Calculations on SnPdGd (space group P6̄2m) with HSE06 yield a mean density of states in a window of roughly ±0.4 eV centred on EF of 0.288 states/eV per atom, a spin polarization P close to the Fermi level of -0.95 % and a maximum local spin moment of 7.132 Bohr magnetons. With HSE06, we obtain for Rh substituting for Co in ZrIrCo4 (space group F-43m) (1 in 16) (remark: doubtful: it includes the strain energy of another functional's geometry) an energy of substitution of -1.23 eV. Calculations on a neutral missing I atom in YHBrI (space group R3m) (calculated in a cell of 28 atoms) with rev-vdW-DF2 yield a total magnetization of the cell of 1 Bohr magnetons and a maximum local spin moment of 0.143 Bohr magnetons. With vdW-DF-C09, we obtain for the (10-11) surface of CoNi (space group R-3m) (8.5 Å film) (remark: doubtful: it includes the strain energy of another functional's geometry) a surface formation energy of 3.15 J/m2. With PET-OMat-S (machine-learned potential), we obtain for ordered NbAs₀.₅P₀.₅ (space group Imm2) a Hill-averaged shear modulus GH of 94.41 GPa, a VRH Young's modulus of 239.4 GPa, an isotropic Poisson ratio (VRH) of 0.268, an isotropic aggregate VP of 6.470 km/s, a speed of sound (shear waves, polycrystal) of 3.642 km/s and a ΘD (elastic) of 469.0 K. Calculations on the (001) facet of Al₁₂Si (space group Im3̄) (3.8 Å thin film) with LDA yield a WF of 4.06 eV. With PBEsol, we obtain for the (100) facet of ordered InP₀.₅As₀.₅ (space group Pca2₁) (7.3 Å thin film) a surface formation energy of 0.37 J/m2. Calculations on the (100) facet of HgNaPS₄ (space group I4̄) (12.7 Å thin film) with PBEsol (remark: doubtful: the cells may differ in a second way, such as a distortion that only some of them made, so their differences needn't come from the stated change) yield an electron affinity of 3.35 eV. Calculations on the (110) facet of HfScP₂ (space group I4₁/amd) (9.2 Å thin film) with HISS (remark: doubtful: it includes the strain energy of another functional's geometry) yield a surface formation energy of 1.75 J/m2. Calculations on a neutral Mg-on-Pd antisite defect (site 3 of 4) in Pd₉FeMg₂ (space group P4/mmm) (calculated in a cell of 48 atoms) with PBEsol (remark: doubtful) yield a total magnetization of the cell of 15.52 Bohr magnetons. Calculations on the (110) facet of AlZnAuSc (space group F4̄3m) (6.8 Å thin film) with HSE06 (remark: doubtful: it includes the strain energy of another functional's geometry) yield a surface formation energy of 1.12 J/m2. Calculations on the (112̄0) facet of Hg₃MgS₃Se (space group R3m) (8.3 Å thin film) with HISS+SOC yield an electron affinity of 4.28 eV. Calculations on a neutral Pd vacancy (site 2 of 5) in VPd12Ag3 (space group P4/mmm) (32-atom cell) with r2SCAN yield an average outward displacement of the defect's nearest neighbors of -0.019 Å and a maximum host-atom displacement of 0.029 Å. With MGGAC, we obtain for the (10-10) surface of Y3RhIn2Al3 (space group P-62m) (12.3 Å film) a WF of 3.63 eV. With HSE06, we obtain for Co substituting for Os in Y4OsBr4 (space group C2/c) (1 in 4) a computed largest spacing between adjacent energy levels near the Fermi level of 0.723 eV, a computed energy gap between occupied and unoccupied states of 0.723 eV, a total magnetization of the cell of 1 Bohr magnetons and a maximum local spin moment of 1.972 Bohr magnetons. With MACE-MPA-0 (machine-learned potential), we obtain for Mn₄CaGe₆ (space group I4̄2m) a Hill-averaged shear modulus GH of 56.01 GPa, a VRH Young's modulus of 139.9 GPa, a C11 of 177.7 GPa, a C12 of 36.43 GPa, a C13 of 53.10 GPa and a C33 of 200.4 GPa.